First-principles data

Task: estimate the HSE result for S on O's site in rutile SnO2 in P42/mnm (charge +1, spin 1/2, about C2v symmetry) (remark: this charge is never the stable one).
Answer: total net spin on oxygen atoms 0.24 electrons, total net spin on sulfur atoms 0.78 electrons and total net spin on tin atoms -0.02 electrons

Q: What does r2SCAN on HSE06 geometries give for the point defect $\mathrm{Rh_{Ti}}$ in antiferrodistortive TiSrO$_{3}$ (Q = +1, S = 1, ~C1) (remark: some of the distortion may be the host's own)?
A: The total net spin on oxygen atoms is 0.94 electrons, the total net spin on rhodium atoms is 1.06 electrons, the total net spin on strontium atoms is 0.01 electrons and the total net spin on titanium atoms is -0.01 electrons.

Task: estimate the r2SCAN on HSE06 geometries result for the point defect $\mathrm{Zn_{Zr}}$ in monoclinic ZrO$_{2}$ in P2$_{1}$/c (-1 charge state, S = 1/2, symmetry close to C1) (remark: this charge is never the stable one).
Answer: total net spin on oxygen atoms 1.03 electrons, total net spin on zinc atoms 0.01 electrons and total net spin on zirconium atoms -0.03 electrons

Q: What does DD-PBE0 on HSE06 geometries give for the point defect $\mathrm{Pd_{Zn}}$ in wurtzite ZnO in P6$_{3}$mc (spin-1/2 center with charge -1, near-Cs symmetry)?
A: The total net spin on oxygen atoms is 0.21 electrons, the total net spin on palladium atoms is 0.76 electrons and the total net spin on zinc atoms is 0.03 electrons.